Relaxed structures from a DFT study of these cases:
- H2O adsorbed on a full inhibitor layer of (diethylamino)trimethylsilane (bound by SiMe3(NEt2) → SiC7H18N* + ½ H2; 1.9 per nm²) on bare Ru(0001)
- the reaction C7H18NSi* + H2O → SiMe3(NEt2) + OH* at a full inhibitor layer of (diethylamino)trimethylsilane (bound by SiMe3(NEt2) → SiC7H18N* + ½ H2; 1.9 per nm²) on bare Ru(0001)

They can include metastable forms and reference structures, such as a clean host or a free molecule. Learned potentials proposed many of the starting structures, and made any amorphous part.

A slab (C21H56N3ORu100Si3), relaxed in r2SCAN+rVV10 with the first 50 atoms held:
184
Lattice="13.485 0 0 -6.7425 11.6784 0 0 0 27.5" pbc="T T F"
Ru 0 1.557 6
Ru 2.697 1.557 6
Ru 5.394 1.557 6
Ru 8.091 1.557 6
Ru 10.788 1.557 6
Ru -1.349 3.893 6
Ru 1.348 3.893 6
Ru 4.045 3.893 6
Ru 6.742 3.893 6
Ru 9.439 3.893 6
Ru -2.697 6.229 6
Ru 0 6.229 6
Ru 2.697 6.229 6
Ru 5.394 6.229 6
Ru 8.091 6.229 6
Ru -4.046 8.564 6
Ru -1.349 8.564 6
Ru 1.348 8.564 6
Ru 4.045 8.564 6
Ru 6.742 8.564 6
Ru -5.394 10.9 6
Ru -2.697 10.9 6
Ru 0 10.9 6
Ru 2.697 10.9 6
Ru 5.394 10.9 6
Ru 1.348 0.779 8.126
Ru 4.045 0.779 8.126
Ru 6.742 0.779 8.126
Ru 9.439 0.779 8.126
Ru 12.136 0.779 8.126
Ru 0 3.114 8.126
Ru 2.697 3.114 8.126
Ru 5.394 3.114 8.126
Ru 8.091 3.114 8.126
Ru 10.788 3.114 8.126
Ru -1.349 5.45 8.126
Ru 1.348 5.45 8.126
Ru 4.045 5.45 8.126
Ru 6.742 5.45 8.126
Ru 9.439 5.45 8.126
Ru -2.697 7.786 8.126
Ru 0 7.786 8.126
Ru 2.697 7.786 8.126
Ru 5.394 7.786 8.126
Ru 8.091 7.786 8.126
Ru -4.046 10.121 8.126
Ru -1.349 10.121 8.126
Ru 1.348 10.121 8.126
Ru 4.045 10.121 8.126
Ru 6.742 10.121 8.126
Ru 5.394 1.555 10.25
Ru -1.339 3.893 10.244
Ru 6.744 3.888 10.239
Ru 9.43 3.891 10.22
Ru 8.099 6.227 10.249
Ru -1.355 8.566 10.249
Ru 1.345 8.564 10.245
Ru 6.748 8.563 10.245
Ru -0.005 10.9 10.245
Ru 0.003 1.568 10.251
Ru 2.703 1.565 10.257
Ru 8.094 1.558 10.253
Ru 10.78 1.553 10.278
Ru 1.345 3.901 10.256
Ru 4.05 3.897 10.253
Ru -2.699 6.22 10.263
Ru 0.008 6.229 10.263
Ru 2.685 6.232 10.255
Ru 5.393 6.228 10.25
Ru -4.051 8.576 10.251
Ru 4.034 8.565 10.253
Ru -5.383 10.89 10.257
Ru -2.709 10.897 10.262
Ru 2.701 10.908 10.255
Ru 5.399 10.888 10.264
Ru 1.334 0.783 12.305
Ru 4.082 0.794 12.299
Ru 6.715 0.776 12.28
Ru 12.141 0.785 12.288
Ru -0.018 3.12 12.284
Ru 2.717 3.115 12.293
Ru 5.413 3.123 12.294
Ru 8.098 3.123 12.342
Ru 10.8 3.126 12.32
Ru 4.095 5.436 12.277
Ru 9.428 5.436 12.33
Ru -1.34 5.463 12.288
Ru 6.718 5.471 12.294
Ru -2.678 7.773 12.29
Ru -0.022 7.804 12.298
Ru 2.72 7.785 12.341
Ru 5.418 7.799 12.289
Ru 8.07 7.762 12.282
Ru -1.33 10.127 12.281
Ru 1.336 10.122 12.28
Ru 4.054 10.11 12.295
Ru 9.403 0.764 12.377
Ru 1.347 5.44 12.392
Ru -4.017 10.077 12.401
Ru 6.761 10.172 12.358
C 9.369 3.63 14.024
C -6.376 11.426 14.131
H 1.153 0.59 14.21
H 10.492 3.346 14.178
H 2.454 3.482 14.319
H 3.554 0.762 14.411
H 9.324 4.678 14.424
C 3.069 7.779 14.445
H -2.794 8.101 14.467
H 7.2 0.116 14.637
H 12.958 0.227 14.564
H -0.651 5.139 14.607
H 8.957 7.764 14.579
H 4.069 11.227 14.629
H 4.035 7.327 14.709
H 0.114 8.676 14.716
H 1.657 10.52 14.664
H 3.484 4.862 14.785
N 1.431 5.254 14.811
H 5.708 5.467 14.8
H 6.77 8.048 14.822
H 3.11 8.816 14.817
N -3.997 9.784 14.84
N 9.149 0.782 14.904
H 6.227 2.272 14.867
H 0.146 3.604 14.871
H -1.961 10.229 14.859
C 2.562 4.332 15.042
C -3.719 8.34 15.041
H 11.167 1.198 15.087
C 0.134 4.654 15.208
H -0.745 7.231 15.215
C 1.357 11.458 15.168
C 10.502 0.357 15.314
Si 8.679 2.475 15.336
C 3.776 0.36 15.415
Si 1.752 6.934 15.422
C 0.119 7.855 15.448
Si -5.666 10.248 15.386
C -2.856 10.537 15.426
H 4.722 0.796 15.739
C 6.86 2.613 15.691
C 6.74 8.746 15.665
H 5.708 9.106 15.745
O 5.626 5.623 15.763
H 6.638 3.672 15.854
H 5.911 6.539 15.857
H 2.991 0.733 16.071
H 3.692 3.138 16.381
C 2.733 3.66 16.399
H -3.492 6.751 16.447
H -0.038 8.297 16.437
C -3.507 7.844 16.469
H -2.702 10.215 16.464
H 6.591 2.078 16.606
H 1.951 2.922 16.584
H 6.998 8.235 16.598
H -0.062 10.805 16.646
C 0.973 11.152 16.622
C -0.288 4.732 16.673
C 4.003 11.556 16.745
H -1.27 4.263 16.767
H 10.605 2.805 16.933
C 9.526 2.971 16.946
H -2.559 8.172 16.895
H 3.657 10.533 16.893
H 5.081 11.561 16.923
H -0.393 5.766 17.005
H 1.092 0.458 17.073
H 9.357 4.041 17.1
H -4.313 8.153 17.137
H 1.59 10.372 17.067
C -5.578 11.047 17.103
H 2.756 4.37 17.223
H 3.39 6.457 17.244
C 2.389 6.891 17.198
H 7.783 0.357 17.257
H 0.397 4.226 17.351
H 10.281 0.513 17.497
H 2.476 7.934 17.525
H -4.66 10.792 17.639
H 7.074 10.68 17.708
H 9.114 2.451 17.814
H 1.746 6.377 17.915

A slab (C21H56N3ORu100Si3), relaxed in r2SCAN+rVV10 with the first 50 atoms held:
184
Lattice="13.485 0 0 -6.7425 11.6784 0 0 0 27.5" pbc="T T F"
Ru 0 1.557 6
Ru 2.697 1.557 6
Ru 5.394 1.557 6
Ru 8.091 1.557 6
Ru 10.788 1.557 6
Ru -1.349 3.893 6
Ru 1.348 3.893 6
Ru 4.045 3.893 6
Ru 6.742 3.893 6
Ru 9.439 3.893 6
Ru -2.697 6.229 6
Ru 0 6.229 6
Ru 2.697 6.229 6
Ru 5.394 6.229 6
Ru 8.091 6.229 6
Ru -4.046 8.564 6
Ru -1.349 8.564 6
Ru 1.348 8.564 6
Ru 4.045 8.564 6
Ru 6.742 8.564 6
Ru -5.394 10.9 6
Ru -2.697 10.9 6
Ru 0 10.9 6
Ru 2.697 10.9 6
Ru 5.394 10.9 6
Ru 1.348 0.779 8.126
Ru 4.045 0.779 8.126
Ru 6.742 0.779 8.126
Ru 9.439 0.779 8.126
Ru 12.136 0.779 8.126
Ru 0 3.114 8.126
Ru 2.697 3.114 8.126
Ru 5.394 3.114 8.126
Ru 8.091 3.114 8.126
Ru 10.788 3.114 8.126
Ru -1.349 5.45 8.126
Ru 1.348 5.45 8.126
Ru 4.045 5.45 8.126
Ru 6.742 5.45 8.126
Ru 9.439 5.45 8.126
Ru -2.697 7.786 8.126
Ru 0 7.786 8.126
Ru 2.697 7.786 8.126
Ru 5.394 7.786 8.126
Ru 8.091 7.786 8.126
Ru -4.046 10.121 8.126
Ru -1.349 10.121 8.126
Ru 1.348 10.121 8.126
Ru 4.045 10.121 8.126
Ru 6.742 10.121 8.126
Ru 0.002 1.571 10.247
Ru -1.34 3.892 10.243
Ru 6.744 3.887 10.237
Ru 9.432 3.892 10.219
Ru 5.393 6.231 10.246
Ru -1.356 8.566 10.25
Ru 1.345 8.563 10.242
Ru 6.749 8.562 10.249
Ru -0.005 10.899 10.243
Ru 2.708 1.566 10.252
Ru 5.397 1.555 10.251
Ru 8.093 1.557 10.253
Ru 10.78 1.552 10.279
Ru 1.347 3.9 10.257
Ru 4.051 3.897 10.252
Ru -2.699 6.221 10.264
Ru 0.008 6.228 10.262
Ru 2.685 6.234 10.257
Ru 8.099 6.226 10.257
Ru -4.051 8.576 10.252
Ru 4.033 8.566 10.254
Ru -5.382 10.891 10.253
Ru -2.708 10.895 10.262
Ru 2.702 10.907 10.257
Ru 5.397 10.887 10.264
Ru 1.333 0.795 12.295
Ru 4.074 0.788 12.308
Ru 6.729 0.768 12.276
Ru 12.144 0.777 12.295
Ru -0.019 3.125 12.282
Ru 2.717 3.117 12.289
Ru 5.414 3.126 12.29
Ru 8.096 3.124 12.34
Ru 10.801 3.123 12.32
Ru 4.092 5.433 12.275
Ru 9.431 5.431 12.337
Ru -1.339 5.464 12.288
Ru 6.712 5.471 12.291
Ru -2.682 7.775 12.292
Ru -0.022 7.802 12.295
Ru 2.726 7.784 12.348
Ru 5.419 7.801 12.292
Ru 8.07 7.763 12.291
Ru -1.322 10.112 12.278
Ru 1.338 10.119 12.28
Ru 4.047 10.115 12.299
Ru 9.404 0.763 12.375
Ru 1.352 5.437 12.391
Ru -4.019 10.082 12.408
Ru 6.76 10.174 12.354
C 9.373 3.655 14.009
C -6.441 11.511 14.086
H 1.06 0.708 14.165
H 10.469 3.296 14.184
H 4.498 0.625 14.321
H 2.432 3.482 14.355
H 9.392 4.703 14.41
C 3.146 7.713 14.443
H 12.874 0.298 14.507
H -2.925 8.101 14.46
H 7.187 0.102 14.612
H -0.652 5.217 14.584
H 8.813 7.841 14.63
H 7.483 5.928 14.706
H 4.096 7.202 14.672
H 6.159 2.11 14.827
N 1.426 5.266 14.836
H 3.263 8.739 14.829
N -4.051 9.848 14.798
H 1.693 10.573 14.793
H 4.03 11.339 14.767
H 0.091 3.657 14.867
H 3.472 4.821 14.857
H -0.61 7.443 14.859
H 6.52 8.258 14.942
N 9.084 0.867 14.975
C -3.825 8.397 15.046
H 0.34 8.902 15.028
H 2.926 0.877 15.134
C 2.528 4.316 15.093
H -1.998 10.108 15.061
C 3.891 0.386 15.223
H 11.094 1.321 15.212
C 0.103 4.707 15.204
C 1.318 11.517 15.224
Si 8.58 2.563 15.329
C 10.433 0.475 15.427
H 6.467 3.729 15.446
Si 1.791 6.94 15.429
Si -5.706 10.374 15.365
C -2.921 10.571 15.445
C 0.188 7.906 15.452
C 6.731 2.676 15.563
O 7.509 5.83 15.681
C 6.613 8.973 15.763
H 5.625 9.428 15.899
H 4.437 0.859 16.043
H 6.728 6.316 15.964
H 3.562 3.074 16.475
C 2.624 3.633 16.453
H -3.607 6.852 16.489
C -3.592 7.944 16.482
H -0.181 8.028 16.475
H -2.95 10.38 16.523
H 6.447 2.362 16.572
H 1.81 2.92 16.6
H -0.17 10.859 16.633
H -1.356 4.354 16.717
C -0.36 4.799 16.655
H 6.878 8.457 16.689
C 0.838 11.281 16.662
C 10.62 0.028 16.876
H -2.63 8.276 16.874
H 1.838 0.498 16.977
H 10.409 3.004 17.002
C 9.326 3.132 16.959
H -0.454 5.836 16.98
H 3.522 10.688 17.034
C -5.486 11.256 17.019
H 11.688 0.033 17.103
H 9.103 4.199 17.059
H 7.532 0.532 17.23
C 2.402 6.9 17.217
H -4.381 8.281 17.156
H 1.466 10.583 17.213
H 2.627 4.335 17.285
H 3.389 6.441 17.308
H 0.288 4.277 17.357
H -6.474 11.51 17.412
H 2.51 7.944 17.534
H 10.125 0.683 17.591
H 8.891 2.621 17.822
H -5.016 10.597 17.756
H 1.726 6.414 17.923

A slab (C21H54N3Ru100Si3), relaxed in r2SCAN+rVV10 with the first 50 atoms held:
181
Lattice="13.485 0 0 -6.7425 11.6784 0 0 0 27.5" pbc="T T F"
Ru 0 1.557 6
Ru 2.697 1.557 6
Ru 5.394 1.557 6
Ru 8.091 1.557 6
Ru 10.788 1.557 6
Ru -1.349 3.893 6
Ru 1.348 3.893 6
Ru 4.045 3.893 6
Ru 6.742 3.893 6
Ru 9.439 3.893 6
Ru -2.697 6.229 6
Ru 0 6.229 6
Ru 2.697 6.229 6
Ru 5.394 6.229 6
Ru 8.091 6.229 6
Ru -4.046 8.564 6
Ru -1.349 8.564 6
Ru 1.348 8.564 6
Ru 4.045 8.564 6
Ru 6.742 8.564 6
Ru -5.394 10.9 6
Ru -2.697 10.9 6
Ru 0 10.9 6
Ru 2.697 10.9 6
Ru 5.394 10.9 6
Ru 1.348 0.779 8.126
Ru 4.045 0.779 8.126
Ru 6.742 0.779 8.126
Ru 9.439 0.779 8.126
Ru 12.136 0.779 8.126
Ru 0 3.114 8.126
Ru 2.697 3.114 8.126
Ru 5.394 3.114 8.126
Ru 8.091 3.114 8.126
Ru 10.788 3.114 8.126
Ru -1.349 5.45 8.126
Ru 1.348 5.45 8.126
Ru 4.045 5.45 8.126
Ru 6.742 5.45 8.126
Ru 9.439 5.45 8.126
Ru -2.697 7.786 8.126
Ru 0 7.786 8.126
Ru 2.697 7.786 8.126
Ru 5.394 7.786 8.126
Ru 8.091 7.786 8.126
Ru -4.046 10.121 8.126
Ru -1.349 10.121 8.126
Ru 1.348 10.121 8.126
Ru 4.045 10.121 8.126
Ru 6.742 10.121 8.126
Ru 0.004 1.568 10.24
Ru 4.046 3.888 10.249
Ru 6.743 3.888 10.238
Ru 9.433 3.89 10.22
Ru 2.684 6.23 10.249
Ru 5.4 6.225 10.245
Ru 1.342 8.566 10.223
Ru 4.033 8.572 10.249
Ru 6.751 8.561 10.245
Ru -0.003 10.9 10.247
Ru 2.702 1.564 10.257
Ru 5.4 1.559 10.258
Ru 8.092 1.559 10.251
Ru 10.787 1.56 10.273
Ru -1.345 3.889 10.251
Ru 1.349 3.899 10.263
Ru -2.697 6.224 10.264
Ru 0.012 6.23 10.264
Ru 8.098 6.229 10.259
Ru -4.05 8.574 10.255
Ru -1.351 8.567 10.254
Ru -5.382 10.89 10.258
Ru -2.703 10.897 10.263
Ru 2.7 10.9 10.253
Ru 5.399 10.883 10.261
Ru 9.432 0.742 12.308
Ru 1.324 0.794 12.3
Ru 4.073 0.794 12.314
Ru 6.758 0.773 12.294
Ru 12.129 0.767 12.303
Ru -0.026 3.122 12.284
Ru 2.706 3.112 12.299
Ru 5.417 3.11 12.292
Ru 10.79 3.114 12.341
Ru 9.432 5.443 12.339
Ru -1.323 5.465 12.293
Ru 4.075 5.464 12.295
Ru 6.747 5.468 12.284
Ru -2.675 7.777 12.297
Ru -0.004 7.809 12.291
Ru 2.736 7.76 12.33
Ru 5.401 7.801 12.296
Ru 8.072 7.773 12.287
Ru -1.304 10.113 12.285
Ru 1.352 10.126 12.291
Ru 4.018 10.14 12.306
Ru 6.761 10.166 12.35
Ru 8.084 3.116 12.361
Ru 1.329 5.428 12.396
Ru -4.011 10.087 12.404
C 9.316 3.8 13.981
C 3.736 6.949 14.064
C -6.481 11.45 14.09
H 0.983 0.673 14.178
H 10.366 3.364 14.216
H 9.424 4.922 14.238
H 4.151 5.878 14.181
H 4.518 0.728 14.296
H -2.749 8.215 14.442
H 12.812 0.189 14.525
H 1.829 3.307 14.463
H 4.56 7.552 14.499
H -4.475 7.839 14.616
H -0.572 5.924 14.654
N -3.988 9.884 14.777
N 1.424 5.326 14.876
H 0.239 8.181 14.941
H 2.879 0.928 15.01
H 5.98 2.968 14.973
H 3.227 4.251 14.966
H 6.847 7.998 14.976
C -3.668 8.451 15.029
H 3.728 11.099 15.033
H 6.849 0.868 15.066
H -0.35 4.234 15.052
H 1.682 9.161 15.057
H -1.951 10.241 15.083
C 3.859 0.484 15.163
C 2.171 4.079 15.186
H 1.223 11.232 15.227
H 6.48 4.611 15.342
C 0.002 5.243 15.303
Si 2.335 6.822 15.305
Si -5.681 10.305 15.334
C -2.903 10.674 15.429
Si 8.433 3.142 15.529
C 1.185 8.286 15.484
C 6.613 3.564 15.638
C 7.644 0.481 15.716
N 8.735 1.442 15.707
C 6.788 8.787 15.73
H 5.744 9.116 15.762
H 4.345 1.006 15.994
H 10.767 1.704 16.056
C 3.653 11.282 16.112
C 9.964 1.035 16.39
H -3.316 6.937 16.481
C -3.39 8.026 16.467
H 0.968 8.49 16.538
H -2.955 10.514 16.511
H 2.96 10.552 16.535
C 2.037 3.479 16.582
H 4.632 11.108 16.566
H 2.75 2.657 16.662
H 6.259 3.454 16.67
H 7.039 8.372 16.71
H 1.041 3.068 16.756
C -0.334 5.58 16.754
H -2.447 8.42 16.848
H 1.73 0.478 16.934
H -1.415 5.487 16.884
C 9.229 4.047 16.977
H 10.32 3.995 16.96
H 8.943 5.102 16.954
H 3.924 5.84 16.993
H -0.069 6.608 17.001
C 3.184 6.644 16.978
H -0.458 11.103 17.03
C -5.544 11.206 16.984
C 7.082 0.17 17.1
H 3.721 7.579 17.171
H -4.191 8.314 17.15
H -6.559 11.421 17.334
H 2.266 4.194 17.371
H 9.884 1.173 17.482
H 0.145 4.921 17.475
H 6.676 1.069 17.571
H 2.485 6.492 17.804
H -5.065 10.59 17.751
H 1.11 11.445 17.761
H 8.889 3.636 17.932

A slab (C21H54N3Ru100Si3), relaxed in r2SCAN+rVV10 with the first 50 atoms held:
181
Lattice="13.485 0 0 -6.7425 11.6784 0 0 0 27.5" pbc="T T F"
Ru 0 1.557 6
Ru 2.697 1.557 6
Ru 5.394 1.557 6
Ru 8.091 1.557 6
Ru 10.788 1.557 6
Ru -1.349 3.893 6
Ru 1.348 3.893 6
Ru 4.045 3.893 6
Ru 6.742 3.893 6
Ru 9.439 3.893 6
Ru -2.697 6.229 6
Ru 0 6.229 6
Ru 2.697 6.229 6
Ru 5.394 6.229 6
Ru 8.091 6.229 6
Ru -4.046 8.564 6
Ru -1.349 8.564 6
Ru 1.348 8.564 6
Ru 4.045 8.564 6
Ru 6.742 8.564 6
Ru -5.394 10.9 6
Ru -2.697 10.9 6
Ru 0 10.9 6
Ru 2.697 10.9 6
Ru 5.394 10.9 6
Ru 1.348 0.779 8.126
Ru 4.045 0.779 8.126
Ru 6.742 0.779 8.126
Ru 9.439 0.779 8.126
Ru 12.136 0.779 8.126
Ru 0 3.114 8.126
Ru 2.697 3.114 8.126
Ru 5.394 3.114 8.126
Ru 8.091 3.114 8.126
Ru 10.788 3.114 8.126
Ru -1.349 5.45 8.126
Ru 1.348 5.45 8.126
Ru 4.045 5.45 8.126
Ru 6.742 5.45 8.126
Ru 9.439 5.45 8.126
Ru -2.697 7.786 8.126
Ru 0 7.786 8.126
Ru 2.697 7.786 8.126
Ru 5.394 7.786 8.126
Ru 8.091 7.786 8.126
Ru -4.046 10.121 8.126
Ru -1.349 10.121 8.126
Ru 1.348 10.121 8.126
Ru 4.045 10.121 8.126
Ru 6.742 10.121 8.126
Ru 0.005 1.57 10.247
Ru 8.092 1.561 10.247
Ru 6.748 3.885 10.243
Ru 9.429 3.89 10.224
Ru 5.394 6.226 10.246
Ru 1.342 8.564 10.232
Ru 4.032 8.563 10.246
Ru 6.748 8.561 10.246
Ru -0.003 10.901 10.249
Ru 2.699 10.9 10.243
Ru 2.703 1.565 10.26
Ru 5.398 1.555 10.252
Ru 10.789 1.562 10.271
Ru -1.345 3.891 10.253
Ru 1.343 3.902 10.261
Ru 4.05 3.894 10.251
Ru -2.695 6.225 10.263
Ru 0.008 6.227 10.264
Ru 2.685 6.232 10.252
Ru 8.099 6.228 10.254
Ru -4.052 8.576 10.253
Ru -1.353 8.569 10.255
Ru -5.384 10.89 10.258
Ru -2.706 10.898 10.265
Ru 5.4 10.886 10.266
Ru 9.441 0.738 12.293
Ru 1.327 0.788 12.305
Ru 4.083 0.798 12.302
Ru 6.756 0.775 12.301
Ru 12.125 0.777 12.304
Ru -0.019 3.121 12.29
Ru 2.708 3.117 12.292
Ru 5.419 3.114 12.297
Ru 10.784 3.119 12.341
Ru 4.089 5.429 12.269
Ru 9.432 5.445 12.339
Ru -1.332 5.46 12.292
Ru 6.715 5.476 12.287
Ru -2.682 7.777 12.294
Ru -0.012 7.805 12.299
Ru 2.733 7.79 12.328
Ru 5.408 7.799 12.29
Ru 8.07 7.769 12.286
Ru -1.317 10.133 12.286
Ru 1.343 10.144 12.286
Ru 4.029 10.134 12.297
Ru 6.758 10.169 12.348
Ru 8.086 3.111 12.371
Ru 1.356 5.447 12.394
Ru -4.021 10.085 12.402
C 9.288 3.818 13.997
C -6.464 11.422 14.111
H 1.026 0.617 14.208
H 10.343 3.405 14.228
H 9.394 4.95 14.226
H 3.405 0.843 14.303
H 2.457 3.529 14.37
C 3.284 7.762 14.387
H -2.731 8.224 14.442
H 12.838 0.179 14.545
H 4.231 7.244 14.616
H -4.444 7.803 14.624
H -0.582 5.327 14.656
H -0.4 7.725 14.662
H 3.543 4.863 14.794
N 1.505 5.347 14.834
H 3.398 8.794 14.762
N -4.005 9.858 14.804
H 7.02 0.825 14.931
H 0.149 3.761 14.927
H 6.811 7.956 14.862
H -1.983 10.365 14.874
H 10.409 0.653 14.983
H 5.986 2.892 15.001
C -3.65 8.432 15.038
C 2.598 4.381 15.08
H 0.604 9.088 15.149
H 1.516 11.322 15.223
C 3.69 0.49 15.314
H 6.37 4.571 15.348
C 0.186 4.811 15.254
Si 1.919 7.024 15.392
C 0.356 8.051 15.394
Si -5.704 10.245 15.351
C -2.906 10.671 15.393
H 4.634 0.963 15.583
Si 8.407 3.222 15.589
C 7.758 0.505 15.687
C 6.569 3.541 15.662
C 6.782 8.698 15.665
H 5.738 9.02 15.757
N 8.74 1.557 15.904
H 2.914 0.87 15.976
C 10.126 1.108 15.951
H 10.771 1.987 16.068
H -0.125 8.041 16.377
H -2.783 10.406 16.449
H 3.667 3.16 16.451
C 2.743 3.74 16.456
H -3.202 6.912 16.462
C -3.357 7.993 16.469
H 7.063 8.221 16.609
H 1.922 3.052 16.664
H 6.216 3.423 16.693
C -0.217 4.919 16.723
H -0.419 10.944 16.735
H -1.163 4.388 16.85
H 8.804 5.291 16.881
H -2.452 8.445 16.874
H 3.129 10.868 16.937
C 7.024 0.076 16.953
H 1.074 0.491 16.996
C 9.14 4.255 16.977
H 10.231 4.263 16.982
H -0.383 5.955 17.021
C -5.644 11.079 17.05
C 10.433 0.118 17.066
H -4.187 8.209 17.146
H 4.753 11.541 17.05
C 2.534 7.02 17.176
H 2.804 4.469 17.261
H 3.524 6.569 17.27
H 6.462 0.914 17.373
H 0.504 4.479 17.408
H 2.638 8.071 17.47
H -4.766 10.792 17.635
H 6.962 10.763 17.619
H 0.98 11.408 17.716
H 8.799 3.882 17.946
H 1.863 6.545 17.894
H 10.189 0.535 18.046

A slab (C14H37N2ORu100Si2), relaxed in r2SCAN+rVV10 with the first 50 atoms held:
156
Lattice="13.485 0 0 -6.7425 11.6784 0 0 0 27.5" pbc="T T F"
Ru 0 1.557 6
Ru 2.697 1.557 6
Ru 5.394 1.557 6
Ru 8.091 1.557 6
Ru 10.788 1.557 6
Ru -1.349 3.893 6
Ru 1.348 3.893 6
Ru 4.045 3.893 6
Ru 6.742 3.893 6
Ru 9.439 3.893 6
Ru -2.697 6.229 6
Ru 0 6.229 6
Ru 2.697 6.229 6
Ru 5.394 6.229 6
Ru 8.091 6.229 6
Ru -4.046 8.564 6
Ru -1.349 8.564 6
Ru 1.348 8.564 6
Ru 4.045 8.564 6
Ru 6.742 8.564 6
Ru -5.394 10.9 6
Ru -2.697 10.9 6
Ru 0 10.9 6
Ru 2.697 10.9 6
Ru 5.394 10.9 6
Ru 1.348 0.779 8.126
Ru 4.045 0.779 8.126
Ru 6.742 0.779 8.126
Ru 9.439 0.779 8.126
Ru 12.136 0.779 8.126
Ru 0 3.114 8.126
Ru 2.697 3.114 8.126
Ru 5.394 3.114 8.126
Ru 8.091 3.114 8.126
Ru 10.788 3.114 8.126
Ru -1.349 5.45 8.126
Ru 1.348 5.45 8.126
Ru 4.045 5.45 8.126
Ru 6.742 5.45 8.126
Ru 9.439 5.45 8.126
Ru -2.697 7.786 8.126
Ru 0 7.786 8.126
Ru 2.697 7.786 8.126
Ru 5.394 7.786 8.126
Ru 8.091 7.786 8.126
Ru -4.046 10.121 8.126
Ru -1.349 10.121 8.126
Ru 1.348 10.121 8.126
Ru 4.045 10.121 8.126
Ru 6.742 10.121 8.126
Ru -0.002 1.564 10.248
Ru 2.698 1.565 10.247
Ru 6.746 3.896 10.246
Ru 9.435 3.892 10.215
Ru 5.387 6.227 10.239
Ru -1.35 8.565 10.249
Ru 6.746 8.559 10.223
Ru 0 10.893 10.243
Ru 5.393 1.554 10.262
Ru 8.093 1.553 10.257
Ru 10.779 1.551 10.289
Ru -1.342 3.893 10.252
Ru 1.349 3.891 10.251
Ru 4.033 3.901 10.25
Ru -2.7 6.223 10.261
Ru -0.001 6.228 10.252
Ru 2.69 6.227 10.254
Ru 8.098 6.224 10.26
Ru -4.052 8.575 10.254
Ru 1.348 8.567 10.256
Ru 4.04 8.565 10.252
Ru -5.382 10.89 10.253
Ru -2.707 10.895 10.256
Ru 2.696 10.913 10.266
Ru 5.398 10.894 10.255
Ru 1.33 0.794 12.305
Ru 4.058 0.79 12.3
Ru 6.716 0.77 12.279
Ru 12.149 0.778 12.297
Ru 0.007 3.145 12.299
Ru 2.683 3.129 12.3
Ru 5.392 3.08 12.272
Ru 8.099 3.117 12.325
Ru 10.805 3.128 12.323
Ru 1.348 5.442 12.304
Ru 9.422 5.439 12.329
Ru -1.303 5.461 12.298
Ru 4.077 5.453 12.349
Ru 6.677 5.486 12.332
Ru -2.678 7.772 12.296
Ru 0.002 7.785 12.305
Ru 2.686 7.795 12.294
Ru 5.39 7.838 12.269
Ru 8.065 7.792 12.273
Ru -1.317 10.111 12.281
Ru 1.345 10.085 12.3
Ru 4.032 10.099 12.309
Ru 6.761 10.16 12.342
Ru 9.395 0.771 12.412
Ru -4.013 10.082 12.405
C 9.374 3.741 13.956
O 5.38 5.405 14.045
C -6.446 11.406 14.094
H 1.068 0.574 14.206
H 10.473 3.41 14.173
H 4.218 0.809 14.381
H 9.346 4.8 14.352
H 12.874 0.183 14.537
H 5.317 6.249 14.513
H -4.326 7.775 14.477
H -2.618 8.264 14.456
H 4.253 10.499 14.486
H 7.021 0.333 14.635
H 1.401 10.675 14.702
N -3.983 9.834 14.776
N 9.026 0.908 14.866
H 6.085 2.316 14.88
H 7.177 7.725 14.982
C -3.591 8.41 14.982
H -1.974 10.29 15.11
Si 8.562 2.64 15.243
H 5.78 8.742 15.245
C 1.172 11.648 15.165
C 3.744 0.471 15.324
H 11.059 1.172 15.271
H 6.506 3.941 15.346
Si -5.704 10.168 15.294
H 2.749 0.905 15.37
C 6.738 2.889 15.542
C -2.947 10.648 15.479
C 3.925 10.752 15.508
C 10.251 0.523 15.624
C 6.814 8.577 15.562
H 3.143 10.046 15.785
H 4.348 0.933 16.111
H 4.778 10.58 16.167
H -3.253 6.829 16.367
C -3.412 7.909 16.411
H -2.992 10.414 16.549
H 6.476 2.673 16.582
H 6.813 8.305 16.623
C 0.83 11.435 16.636
H 10.11 0.745 16.689
H -0.034 10.77 16.7
H 10.452 3.18 16.834
C 9.361 3.152 16.873
H -2.545 8.344 16.909
H 1.522 0.267 17.046
H -4.298 8.092 17.022
C -5.668 10.952 17.01
H 7.317 0.69 17.138
H 9.015 4.168 17.087
H 1.645 10.963 17.187
H 6.784 11.051 17.357
H 9.062 2.526 17.717
H -5.15 10.319 17.736
